Cu (space group Fm-3m), randomly placed interstitial H atoms, 5.8 per 100 lattice sites, atoms at rest, averaged over directions / r²SCAN + Kubo-Greenwood on PBEsol geometries (remark: not checked against measurements) / ρ_0: 7.1 μΩ·cm / residual resistivity per unit defect concentration: 1.2 μΩ cm per % of sites
wurtzite AlN co-doped with Si on 4.17% of cation sites and C on 4.17% of anion sites, σ = 0, monodomain, single SQS configuration, Al₄₆Si₂C₂N₄₆ / PBEsol (remark: the same calculation in r2SCAN+rVV10 missed its lab check) / d33: 6.0 pm/V / d31: -2.5 pm/V / d15: -3.0 pm/V / effective d33,f of a film clamped by its substrate, along c: 4.52 pm/V
manganese–selenium neutral-atom pair in isolation, spin-polarized (unrestricted), lowest state found / scalar-relativistic r²SCAN / net number of unpaired electrons at 2 Å: 5
α-cristobalite SiO₂(101) slab with single (Q3) silanols at a coverage of 4.9 nm⁻², C atom (in C8H21HfO4; bonded to 3 H and C; C-C 1.52 Å; one of 2 alike) of reacted Hf(OEt)4 (turned into C8H21HfO4 (with H from the slab, on O)), surface concentration Γ = 0.61 nm⁻² / r²SCAN ΔSCF on r²SCAN+rVV10 geometries (remark: its lab check passed, but had no case like this; other products may be lower) / C 1s XPS peak position on a binding-energy scale zeroed at the adsorbate-free surface's vacuum level and calibrated with one measured line: 289.75 eV
wurtzite zinc(II) oxide, Cu–N complex (Cu(Zn)–N(O)), charge +2, spin 1, about Cs symmetry, nucleus: O with 4 Zn at 1.94 to 1.97 Å, 2.89 Å from the atom with the most spin, mean of 2 alike / r²SCAN on HSE06 geometries (remark: in a test radical the isotropic part was over 25% off the all-electron value) / ¹⁷O hyperfine coupling (A_xx + A_yy + A_zz)/3: -3.09 MHz / ¹⁷O dipolar hyperfine coupling T (A∥ = a_iso + 2T): -1.55 MHz
a free-standing (011) film of 6 cation layers cut from polar orthorhombic (Pca21) Hf0.5Zr0.5O2, polar axis c, Hf and Zr in alternate planes, bare / r²SCAN+rVV10 (remark: not checked against measurements; it may have no barrier to the lower form; only metastable) / mean M–(μ_2-O) bond distance on the face with negative bound charge: 2.00 Å / mean net atomic charge from Bader analysis for oxygen bonded to 2 cations on the face at the negative end of the polarisation: -1.24 e / mean M–(μ_3-O) bond distance on the face with negative bound charge: 2.12 Å / mean net atomic charge from Bader analysis for oxygen bonded to 3 cations on the face at the negative end of the polarisation: -1.31 e
acid dissociation [Si(C₃H₃O₄)(OH)₃] ⇌ [Si(C₃H₂O₄)(OH)₃]⁻ + H⁺ in water, ligand, in any protonation state: malonate / ωB97M-V/SMD//B3LYP-D4 with no outer waters and a literature proton hydration energy (remark: this method missed its lab check; the method's mean absolute error on like measurements is 4.1 log units) / pK_a at 25 °C: 1.7 / ΔG° of reaction at 25 °C: 9.9 kJ mol⁻¹
hydroxylated monoclinic HfO₂(-111) surface (2.3 terminal OH/nm², 2.3 bridging OH/nm²), N atom (bonded to 2 C and Si, and to Hf of the surface) of intact adsorbed SiMe2(NMe2)2, surface concentration Γ = 0.76 nm⁻² / r²SCAN on r²SCAN+rVV10 geometries / Bader effective charge of nitrogen in the ground state: -1.46 e / N Bader charge (core-hole state, incl. hole charge): -1.30 e / extra electrons in the adsorbate's Bader volumes with the core hole relative to the ground state (overestimate of charge transfer): 0.14
H-terminated Si(100)-(2×1) (one H per dimer atom), surface Si atom (bonded to 3 Si, and to B of the adsorbate; level with the adsorbate-free surface's top heavy atom) beside the adsorbed product of the step Si-H* + BCl3 → Si-BCl2* + HCl, surface concentration Γ = 0.85 nm⁻² / HSE06 ΔSCF on r²SCAN+rVV10 geometries (remark: its lab check passed, but had no case like this; the product may have lower forms) / Si 2p3/2 XPS peak position on a binding-energy scale zeroed at the adsorbate-free surface's vacuum level and calibrated with one measured line: 103.98 eV / XPS chemical shift of Si 2p3/2 from the substrate component: 0.07 eV
argon–rubidium neutral-atom pair in isolation, lowest state found, impact parameter b = 0, vs. E_cm / scalar-relativistic LDA (remark: not checked against measurements) / minimum interatomic separation R_min in a collision at 1000 eV: 0.539 Å / minimum interatomic separation R_min in a collision at 3000 eV: 0.3656 Å
Si3≡Si• dangling bond near the Si₂N₂O/Si(001) interface, 1.0 Å into the Si from interface 2, total charge 0, reaction: Si-H + H2O → Si-OH + H2 / HSE06 (remark: one path at one site in one model; not checked against measurements) / energy of the initial state with respect to a lone neutral passivated site and a free H₂O molecule: 0.56 eV / ΔE_TS relative to a lone neutral passivated DB and H₂O gas: 1.79 eV / final-state energy E_FS measured from the neutral passivated site and gas-phase H₂O at infinite separation: 0.60 eV
gaseous Ir(allyl)(chd), chd: 1,3-cyclohexadiene / ωB97M-V//PBE0-D3(BJ) / multiplicity (2S + 1) of the ground state: 1
SnO₂:Nb (P42/mnm, 6.25% of the Sn sublattice, [Nb] = 1.7×10²¹ cm⁻³), periodic dopants in charge state q = 0, undoped lattice parameters from r2SCAN, w/o SOC / r2SCAN (remark: not checked against measurements; dopant states pin the Fermi level, so the carrier count is an estimate) / mean energy of the minority-spin Nb d level in the conduction band (above the valence band edge): 4.30 eV / bottom of the minority-spin Nb d level in the conduction band (above the valence band edge): 3.97 eV / top of the minority-spin Nb d level in the conduction band (above the valence band edge): 4.79 eV / filling fraction of the minority-spin Nb d level resonant with the conduction band: 0.0 % / share on Nb of the minority-spin Nb d level in the conduction band: 65 %
gas-phase reaction MgF(NH₂)⁻ → MgF + NH₂⁻ / ωB97M-V//ωB97X-D3(BJ) (remark: not checked against measurements) / fragmentation energy at 0 K: 3.23 eV
individual cobalt atom adsorbed on the (0001) surface of ruthenium under an equibiaxial compressive strain of 3% / PBEsol (remark: not checked against measurements) / hopping diffusion barrier E_hop along the lowest-barrier direction: 0.258 eV
amorphous 1:2:1 indium-gallium-zinc oxide, O atom (bonded to 1 In and 2 Ga; 3.26 Å from the defect) at an O vacancy (charge 0; the missing O was bonded to 1 In, 2 Ga and 1 Zn; nearest metals Ga at 1.6 Å, In at 1.6 Å, Zn at 1.9 Å, Ga at 3.2 Å and Ga at 3.2 Å) / HSE06 on r²SCAN geometries (remark: such values missed their lab check; a learned potential made the glass; includes a lasting rearrangement of the glass) / ¹⁷O NMR quadrupolar coupling parameter C_Q: 5.86 MHz